{"compound": "BN", "system": "sheet", "method": "r²SCAN", "in-plane ⟨Y2D⟩ [N/m]": 289.9}